Computed values

the HCOOH/RuAl(110) adsorption system with a bare substrate (coverage 1.00 per nm², reacted: split into CHO2 (on Al and Ru) and H (on Ru), 1 C-H bond opened) was studied in r2SCAN+rVV10 (remark: this method missed its lab check; other products may be lower), where its reactive adsorption energy from the gas (negative if exothermic) equals -2.01 eV.
H2O2 adsorbed on bare θ-TaN(0001), ending in Ta (coverage 1.12 per nm², reacted: split into 2 × OH (on Ta), 1 O-O bond opened) was studied in vdW-DF2 (remark: the same calculation in r2SCAN+rVV10 missed its lab check; the surface is metastable, as it has a lower form), where its reactive adsorption energy from the gas (negative if exothermic) equals -7.98 eV.